We ran PET-OMAD-S (machine-learned potential) on Cr1 Mo1 O6 (P4mm, No. 99) and found that its lowest optical phonon at the zone centre (negative if imaginary) is -171.6 cm⁻¹.

We ran TPSS on titania (P6222, No. 180) and found that its mean electron mass is 1.18 electron masses. Experiment gives TiO2 (anatase, I41/amd) an electron mass of 1 m_e (smallest effective mass, slightly oxygen-deficient).

When Ge2SnSiO8 (Pm) (+1% biaxial strain in the (001) plane) is calculated with DFT (PBEsol), the longest distance from Ge to its first shell of neighbours is 1.928 Å and the strain normal to the (001) plane is -1.141 %.

We ran DFT (PBE) on Bi1 Pb2 S6 Sb1 (C2/m, No. 12) (remark: doubtful) and found that its density of states within about 0.2 eV of the Fermi level is 0.188 states/eV per atom.

When CuAu-ordered Ga0.5Al0.5As (+1% uniaxial strain along [001]) is calculated with GFN1-xTB (tight binding), the volume is 22.9 Å³ per atom.

When Ca6 Mn1 N5 (P63/mcm, No. 193) (spins alternating (0001) planes) is calculated with HSE06 hybrid DFT, the calculated smallest direct gap is 2.426 eV and the largest spin moment on one atom is 2.075 μB.

We ran r2SCAN meta-GGA on Ga2InP3 (P3m1) (-2.25% biaxial strain in the (0001) plane) (remark: doubtful) and found that its mean electron mass is 0.37 electron masses.

We ran r2SCAN meta-GGA on Ti3SiC4 (P-43m) and found that its hole mass (harmonic mean over directions) is 1.317 m_e.

We ran revPBE on CsCl-type ScPt (remark: doubtful) and found that its density of states within about 0.2 eV of the Fermi level is 0.561 states/eV per atom and its mean Fermi velocity is 7.876 10⁵ m/s.

When ordered PbS0.5Se0.5 (R-3m, No. 166) is calculated with DFT (PBE), the lowest optical phonon at the zone centre (negative if imaginary) is 29.20 cm⁻¹.

We ran HSE06@PBE on Al5InP6 (P31m) and found that its calculated band gap is 2.57 eV.

We ran PET-OMat-S (machine-learned potential) on Ag1 Li1 Sb2 Sn1 (P-4m2, No. 115) (remark: without LO-TO splitting) and found that its top optical phonon is 226 cm⁻¹.

We ran r2SCAN meta-GGA on Fe1 I1 Ni1 Sb1 (P3m1, No. 156) and found that its density of states within about 0.2 eV of the Fermi level is 0.897 states/eV per atom, its mean Fermi velocity is 2.766 10⁵ m/s, its spin polarisation near the Fermi level is -49.11 % and its largest spin moment on one atom is 2.286 μB.

When Mg1 O4 Sn1 Zn2 (P3m1, No. 156) is calculated with HSE06 hybrid DFT, the calculated band gap is 0.78 eV.

We ran PBE+D3(BJ) on 2H-tin(IV) sulfide (P-3m1, No. 164) (-3.6% biaxial strain in the (0001) plane, other dimensions held) and found that its mean distance to the nearest neighbour is 2.544 Å, its shortest distance from S to its first shell of neighbours is 2.544 Å and its longest distance from S to its first shell of neighbours is 2.544 Å.

When Ba2 Cu1 O6 Te1 (I4/mmm, No. 139) (+1% biaxial strain in the (110) plane) is calculated with DFT (PBEsol), the strain normal to the (110) plane is -1.078 %.

We ran DFT (PBE) on O5 Ti1 W1 (Amm2, No. 38) (-1.5% biaxial strain in the (100) plane) and found that its longest distance from W to its first shell of neighbours is 2.015 Å and its strain normal to the (100) plane is 0.189 %.

When D023 hafnium trialuminide (at 10 GPa) is calculated with LAK, the density of states within about 0.2 eV of the Fermi level is 0.257 states/eV per atom.

When ordered Si0.5Ge0.5 (P63/mmc, No. 194) is calculated with DFT (PBE), the volume is 18.3 Å³ per atom.

When a sheet of InGaSSe is calculated with HSEsol, the calculated band gap is 2.84 eV.

We ran HSE06@PBE on Ga6 In2 Se7 Te1 (P3m1, No. 156) and found that its calculated smallest direct gap is 1.013 eV.

We ran DFT (PBE) on pentamolybdenum trisilicide (P63/mcm, No. 193) (-1% uniaxial strain along [0001]) and found that its density of states within about 0.4 eV of the Fermi level is 0.821 states/eV per atom, its energy relative to the unstrained cell is 1.725 meV/atom and its uniaxial stress, positive in tension is -3.403 GPa.

When cubic cesium tin triiodide (Pm-3m, No. 221) (-1.6% biaxial strain in the (111) plane) is calculated with PET-MAD-S 1.6 (machine-learned potential), the energy relative to the unstrained cell is 1.630 meV/atom and the mean in-plane stress, positive in tension is -0.344 GPa.

When C2 Sc1 Ta1 (R-3m, No. 166) is calculated with DFT (PBEsol), the lattice constant a is 3.170 Å, the lattice constant c is 15.77 Å, the density is 9.075 g/cm³ and the mean distance to the nearest neighbour is 2.232 Å.